## (NH4)2CrO4 [C2/m]
HSE06 results
calculated minimum direct band gap: 4.53 eV
calculated E<sub>g</sub>^SOC: 4.36 eV

## magnesium rhodium telluride Mg<sub>5</sub>Rh<sub>6</sub>Te [Cmmm]
r²SCAN results
⟨V<sub>Bader</sub>⟩(Mg): 5.1 Å^3
⟨V<sub>Bader</sub>⟩(Rh): 22.7 Å^3
⟨V<sub>Bader</sub>⟩(Te): 18.0 Å^3